{"compound": "W replacing Ru at the Σ7 (321) symmetric tilt boundary about [-111] in CsCl-type RuAl", "system": "solute on the Ru site 2.1 Å away from the interface plane, boundary area of 1.00 nm² per solute atom", "method": "r2SCAN meta-GGA", "remark": "not checked against measurements", "segregation energy from a substitutional site in bulk RuAl (negative if bound) [eV]": -0.43}
{"compound": "Cl substituting for Al at the coincidence interface of RuAl(110) with O-terminated α-quartz SiO2(0001)", "system": "one solute atom per 1.26 nm², matched at 10:6 surface cells, rotated by 0°, SiO2 strained by 1.1% and -1%", "method": "r2SCAN meta-GGA", "remark": "not checked against measurements; an idealized interface, with no sites tried inside the SiO2; the partner has distorted; may not be fully relaxed; the host has moments that may be an artifact; the interface was relaxed in a higher electronic state; the solute relaxes over 1 Å off that site", "segregation energy from a substitutional site in bulk RuAl (negative if bound) (most stable site) [eV]": -4.23}
{"compound": "Mn substituting for Al at the coincidence interface of RuAl(110) with Ta-terminated WC-type TaN(0001)", "system": "substituting for Al 3.2 Å from the interface plane, one solute atom per 1.51 nm², matched at 6:10 surface cells, rotated by 24.7°, TaN strained by 1.6% and -0.5%", "method": "r2SCAN meta-GGA", "remark": "not checked against measurements; an idealized interface, with no sites tried inside the TaN", "segregation energy from a substitutional site in bulk RuAl (negative if bound) [eV]": -0.08}